Calculated properties

Task: estimate the DFT-PBEsol result for monoclinic Zr3Co2Ga4 (110) in C2/m (14.9 Å thick).
Answer: surface energy γ 1.99 J/m²

Q: What does DFT-PBEsol give for monoclinic UCuO4 (010) in P21/c (9.9 Å thick)?
A: The surface energy γ is 0.91 J/m².

Task: estimate the EAM (force field) result for tetragonal Fe4Co3Pd (110) in I41/amd (4.1 Å thick).
Answer: surface energy γ 1.70 J/m²

Q: What does PET-OMat-S (machine-learned potential) give for tetragonal Ti3MoRu2 (101) in P4/mmm (11.6 Å thick)?
A: The surface energy γ is 2.61 J/m².

Q: What does DFT-PBEsol give for tetragonal Fe5Al4Si (101) in P4/mmm (8.3 Å thick) (remark: doubtful)?
A: The surface energy γ is 2.64 J/m².

Q: What does SevenNet-0 (machine-learned potential) give for rhombohedral Co3Ni2 (11-20) in R-3m (6.1 Å thick)?
A: The surface energy γ is 2.16 J/m².

Q: What does DFT (r2SCAN) give for cubic TiPdNiGa (110) in F-43m (4.2 Å thick)?
A: The surface energy γ is 1.61 J/m².

Q: What does SG4 give for the (110) surface of MgTaNi2 in P4/mmm (4.3 Å film) (remark: doubtful: it includes the strain energy of another functional's geometry)?
A: The surface energy γ is 1.81 J/m².